1. Rb2TeBr3Cl3 in Fmm2: HSE03 (remark: doubtful: it includes the strain energy of another functional's geometry) energy of mixing from Rb2TeCl6 and Rb2TeBr6 in the Fm-3m structure 3.688 meV/atom